First-principles data

1. amorphous InGaZnO4 of low density (5.24 g/cm³), O atom (neighbours Ga at 1.85 Å (which has 4 O), Zn at 1.94 Å (4 O), In at 2.15 Å (4 O); 2.47 Å from the defect) at an O vacancy (charge +2; the missing O was bonded to 1 In, 1 Ga and 1 Zn; nearest metals In at 2.3 Å, Zn at 2.4 Å, Ga at 2.8 Å, In at 3.1 Å and Ga at 3.4 Å): r2SCAN ΔSCF (remark: not checked against measurements; a learned potential made the glass; without the cell's charged background, about 0.2 eV higher per unit of positive charge) O 1s BE shift vs. mean O BE of the defect-free film 0.88 eV